First-principles data

Task: estimate the r²SCAN+rVV10 result for a surface O atom (bonded to Hf, and to Al of the adsorbate; 0.7 Å above the adsorbate-free surface's top heavy atom) beside reacted AlCl3 (split into AlCl2 (on Hf and O) and Cl (on Hf)) on bare monoclinic-phase HfO2 (001) substrate (0.95 nm⁻² coverage) (remark: the surface is metastable, as it has a lower form; other products may be lower).
Answer: bond length O-Hf 1.89 Å and bond length O-Al (to the adsorbate) 1.71 Å